Simulation summary

At the HSE06 level, Bi12WMo3Te2O36 in P1 shows a computed electronic band gap of 2.88 eV. At the r2SCAN level, BaOs2Ir2B4 in P-4 shows a compression modulus of 234 GPa. According to G0W0 from r2SCAN, with spin-orbit coupling where it matters, at 300 K, KNbSe2 in Cm has a m*_DOS (electrons, G0W0) of 5.63 m₀. At the r2SCAN+rVV10 level, MgHg2CdTe4 in I-42m shows a computed electronic band gap of 0.72 eV. At the r2SCAN, for one domain at 0 K level, 4H-SiC in P63mc shows an unsigned longitudinal piezoelectric modulus d in the c direction of 0.2 pC/N. According to HSE06, alpha-GeTe in R3m has a computed smallest direct band-gap energy Eg,dir of 1.09 eV. According to r2SCAN+U, CoAlB2O6 in C2/c has an a-axis lattice thermal conductivity κ_lat at room temperature (r2SCAN+U, phonon BTE) of 46.10 W/m·K, a lattice thermal conductivity along the b axis at room temperature (BTE, r2SCAN+U) of 49.61 W/m·K, a lattice thermal conductivity along the c axis at room temperature (BTE, r2SCAN+U) of 63.37 W/m·K, a lattice thermal conductivity along the most conductive direction at room temperature (BTE, r2SCAN+U) of 67.58 W/m·K, a Λ50 (r2SCAN+U phonon BTE, 300 K) of 119.9 nm and an average κL at room temperature without isotope scattering (r2SCAN+U, phonon BTE) of 54.34 W/m·K. At the r2SCAN level, NaPd4Sn4 in I4/m shows a magnetic moment per atom of 0.00 μ_B/atom.